Computed values

Mo replacing Ga in gallium nitride (charge +2, spin 1/2, about Cs symmetry, nucleus: Ga with 4 N at 1.91 to 2.02 Å, 3.25 Å from the atom with the most spin, mean of 2 alike) was studied in r2SCAN on HSE06 geometries, where its e²qQ/h for ⁶⁹Ga equals 26.3 MHz and its integrated spin magnetization in the atom's Voronoi volume equals 0.011 electrons.